First-principles data

We ran ωB97X-D3(BJ) on the gas-phase addition VOCl3 + NH3 → V(NH2)(OH)Cl3 and found that its Hirshfeld charge on the V in the first reactant is 0.45 e, its H-N distance (reacting bond in the second reactant) is 1.01 Å and its H-N Mayer bond order (reacting bond in the second reactant) is 1.00.